Computed values

DFT-r2SCAN run on Sc2MgSb2 [P4/mbm] finished: modulus of rigidity = 38.9 GPa, Young's modulus = 98.1 GPa, ν = 0.26, calculated density = 5.05 g/cc, bulk modulus = 68.1 GPa, universal elastic anisotropy index = 0.08
r2SCAN+rVV10 shifted to the HSE06 gap run on Na2PtBr6 [R-3, rhombohedral] finished: RI at 589 nm (polarization ⊥ c) = 2.33, refractive index along the c axis at 589 nm = 2.38
DFT-r2SCAN run on Cs3PdH7 [P4/mbm, tetragonal] finished: average QTAIM atomic volume of Cs = 39.2 Å3, average QTAIM atomic volume of Pd = 19.0 Å3, average QTAIM atomic volume of H = 11.9 Å3
DFT-r2SCAN run on Pd2Pt5Cu [I4/mmm, tetragonal] finished: mean Bader effective charge QB of Pd = 0.11 e, mean Bader effective charge QB of Pt = -0.14 e, mean Bader effective charge QB of Cu = 0.50 e